Q: What does harmonic transition-state theory on RPBE//rev-vdW-DF2 give for the surface reaction HBr(ads) → Br(ads) + H(ads) on Si-terminated NbSi$_2$(10$\bar{1}$2) (remark: the saddle is mainly another motion than the bond's breaking)?
A: The log10 of the forward rate constant in s⁻¹ (200 °C) is 11.2, the log10 of the forward rate constant in s⁻¹ (300 °C) is 11.4, the log10 of the forward rate constant in s⁻¹ (400 °C) is 11.6, the log10 of the backward rate constant in s⁻¹ (300 °C, per site at unit coverages) is -0.4 and the log10 of the reaction probability per collision from the gas (300 °C) is -3.5.

Task: estimate the B2GP-PLYP-D3(BJ)//ωB97X-D3(BJ) result for the gas-phase dissociative ionization e⁻ + ZnMe(NMe2) → ZnMe + NMe2⁺ + 2 e⁻ (remark: not checked against measurements; a ground state's spin is unsure; the ion is taken intact, though it has a lower isomer).
Answer: thermochemical threshold energy at 0 K 11.79 eV

Task: estimate the LAK on r2SCAN geometries result for an O atom (bonded to 2 In and 2 Zn; 3.58 Å from the defect) at an O vacancy holding one H (charge -1; as H on metal; the missing O was bonded to 2 In, 1 Ga and 1 Zn; nearest metals Zn at 2.1 Å, Ga at 2.2 Å, In at 2.6 Å, Ga at 3.2 Å and In at 3.2 Å) in amorphous InGaZnO4 of low density (4.75 g/cm³) (remark: such values missed their lab check; a learned potential made the glass; it may ionize in a larger cell; metals trap two of the electrons, and in HSE06 such forms are almost never as stable as charge +1; includes a lasting rearrangement of the glass).
Answer: quadrupole coupling C_Q of ¹⁷O 2.40 MHz

Task: estimate the HSE06-D3(BJ)//r2SCAN+rVV10 result for the reaction MoCl5 → MoCl4* + Cl* at a full inhibitor layer of acetylacetone (enol) (bound by Hacac + OH* → C5H7O2* + H2O; 3.0 per nm²) on hydroxylated monoclinic ZrO2(-111), with 4.5 bridging OH per nm² (1.33 nm² cell) (remark: not checked against measurements; an unconfirmed saddle).
Answer: transition-state energy (relative to the separated reactants) -0.20 eV and shift of the transition-state energy by the inhibitor (inhibited less uninhibited surface, each at its best site) 3.22 eV

Task: estimate the r2SCAN+rVV10 result for the reaction SiH4 → SiH3* + H* (dissociative adsorption) on unpassivated W(110) surface (A = 1.13 nm² per surface cell).
Answer: Si-H distance at the transition state (a bond that the reaction breaks) 1.92 Å and lower bound on the transition state's imaginary frequency 382 cm-1

Q: What does LAK on r2SCAN geometries give for a Ga atom (neighbours O at 1.87, 1.88, 1.97 and 2.00 Å; nearest metal Ga at 2.94 Å; 4.05 Å from the defect) with the most spin in its sphere at an O vacancy holding one H (charge 0; as H on metal; the missing O was bonded to 1 In, 2 Ga and 1 Zn; nearest metals Ga at 1.8 Å, Zn at 2.1 Å, In at 2.3 Å, Ga at 2.5 Å and Ga at 3.5 Å) in amorphous phase of In-Ga-Zn-O with 1:4:1 cation stoichiometry (remark: a learned potential made the glass; it may ionize in a larger cell; this form is never the stable one in HSE06)?
A: The net s spin on the atom (in its PAW sphere) is 0.129 electrons, the net p spin on the atom (in its PAW sphere) is 0.088 electrons and the net d spin on the atom (in its PAW sphere) is 0.004 electrons.

Task: estimate the rev-vdW-DF2 result for MoO$_2$Br$_2$* → MoOBr$_2$* + O* on Mo(110) already carrying 10.7 × 10¹⁴ H adatoms/cm² (in-plane cell area 1.12 nm²) (remark: the layer rearranges into a higher form than its reference, and a lower one may exist).
Answer: Mo-O distance in the transition state (breaking bond) 2.83 Å, magnitude of the transition state's imaginary frequency (rigid slab) 44 cm-1, net Bader charge on the adsorbate in the transition state -1.88 e and zero-point correction to the forward barrier -0.02 eV

Q: What does r2SCAN-D4/SMD//B3LYP-D4 give for acidic Nb–O hydrolysis (cluster: NbO(OH)2-ONbO(OH)2, model for: Nb2O5, etchant: aq. H3O⁺) (explicit solvation by 3 extra waters, 1 molar etchant, hydrolytic mechanism) (remark: this method missed its lab check; the change with temperature is unreliable; rough, as its top isn't a saddle; the metal has fewer neighbors than in many solids, so may react far more easily than its film; the metal may hold too few waters; ωB97M-V's barriers on metals are below measured ones; forms with a further bridge, which can be much lower, were left out)?
A: The log10 of the Eyring rate per bond in s⁻¹ (80 °C, 1 mol/L of etchant) is 5.7 and the log10 of the Eyring rate per bond in s⁻¹ (160 °C, 1 mol/L of etchant) is 5.2.

Q: What does r2SCAN on r2SCAN+rVV10 geometries give for a surface Si atom (bonded to O and 2 C, and to F of the adsorbate; 1.4 Å below the adsorbate-free surface's top heavy atom) beside reacted SiF4 (split into CH3F3Si (with CH3 from the slab, with no bond to the surface) and F (on Si)) on (101) surface of α-cristobalite SiO$_2$ bearing 2.4 trimethylsiloxy and 2.4 OH groups per square nanometer (coverage = 0.61/nm2) (remark: one of several forms of this termination; other products may be lower)?
A: The Bader charge of Si (ground state) is 3.02 e and the Bader charge of Si (with the core hole, counting its charge) is 2.59 e.

Q: What does transition-state theory on ωB97M(2)//PBE0-D3(BJ) give for the gas-phase reaction POCl3 + H2O → POCl2(OH) + HCl (remark: not checked against measurements; the barrier from the reactants' complex may be much higher)?
A: The log10 of the rate per molecule in s⁻¹ under 100 Pa of the co-reactant (200 °C) is -15.1, the log10 of the rate per molecule in s⁻¹ under 100 Pa of the co-reactant (300 °C) is -12.0 and the log10 of the rate per molecule in s⁻¹ under 100 Pa of the co-reactant (400 °C) is -9.8.

Q: What does DFT-r2SCAN give for diffusion of the Al vacancy along the coincidence interface of Al3Sc(111) with O-terminated α-quartz SiO2(0001) (near-coincidence 3:4 cell, rotated through 30°, SiO$_2$ layer under 1.7% and 1.7% in-plane strain) (remark: this method missed its lab check; an idealized interface; a lower structure may exist)?
A: The migration barrier (along [10-1]) is 1.80 eV, the migration barrier (along [-12-1]) is 1.80 eV, the migration barrier in the easiest direction minus the bulk's is 0.74 eV and the migration barrier in the easiest direction minus the bulk's, plus the segregation energy is -1.02 eV.

Q: What does DFT-r2SCAN give for C2/m β-Ga$_2$O$_3$ with 8.33% Nb-for-Ga substitution (3.2×10²¹ dopants per cm³) (dopants: neutral and periodic, site neighbors: 6 O, lattice: undoped r2SCAN, site symmetry: m, SOC: off) (remark: not checked against measurements; dopant states pin the Fermi level, so the carrier count is an estimate)?
A: The Fermi level above the conduction band edge (undoped host with as many electrons in rigid bands) is 0.791 eV and the density of states at the Fermi level (undoped host with as many electrons in rigid bands) is 1.3e+21 per eV per cm³.

Task: estimate the ωB97M-V//ωB97X-D3(BJ) result for the gas-phase dissociative electron attachment e⁻ + Ru(acac)(CO) → Ru(acac)⁻ + CO (acac: acetylacetonato) (remark: not checked against measurements).
Answer: thermochemical threshold energy at 0 K 1.71 eV

Task: estimate the PBEsol on HSE06 geometries result for the mean line of the regular O atoms inside the amorphous HfO2 in a stack of HfO2/SiO2 on Si(001) (remark: one small model of the interface).
Answer: standard deviation over atoms of the initial-state O 1s shift 0.23 eV

Q: What does ωB97X-D3(BJ) give for gaseous TeI4⁻ (doublet, anion of: tellurium tetraiodide)?
A: The Hirshfeld charge on the Te atom is 0.23 e, the least positive Hirshfeld charge on one I atom is -0.32 e, the most positive Hirshfeld charge on one I atom is -0.30 e, the Hirshfeld spin population on the Te atom is 0.43, the lowest Hirshfeld spin population on one I atom is 0.13 and the highest Hirshfeld spin population on one I atom is 0.16.

Task: estimate the r2SCAN-D4/SMD//B3LYP-D4 result for the wet-etch reaction in which HF in water breaks the Si-Si bond of silicon modeled as a Si(OH)$_3$-SiH$_2$OH cluster (3 extra explicit H2O, [etchant] = 1 M, associative pathway) (remark: this method missed its lab check).
Answer: Gibbs energy of the product complex relative to the separated reactants (25 °C) -132.0 kJ/mol